Simulation summary

| Compound | Case | Method | Remark | Calculated band gap Eg of the undoped host [eV] |
|---|---|---|---|---|
| Se-site-doped 2H-WSe2 (P63/mmc) with an atomic ratio Si/(Se + Si) of 2.08% (6.7×10²⁰ cm⁻³) | bulk layered host at its undoped r2SCAN+rVV10 lattice constants, regularly spaced neutral dopants, without spin-orbit effects | TASK on r2SCAN+rVV10 geometries | not checked against measurements | 1.395 |
| In2O3 (Ia-3) with Se on 1.04% of the O sites (4.8×10²⁰ cm⁻³) | periodic array of neutral dopants, at the undoped r2SCAN lattice, no spin-orbit coupling | DFT (r2SCAN) | not checked against measurements | 1.647 |